WC gives ScCoPtGa in F-43m a density of states within about 0.2 eV of the Fermi energy of 0.326 states/eV per atom, a Fermi velocity averaged over the Fermi surface of 5.068 10⁵ m/s, a spin polarisation in the vicinity of the Fermi level of 47.10 % and a maximum local spin moment of 0.932 μ_B.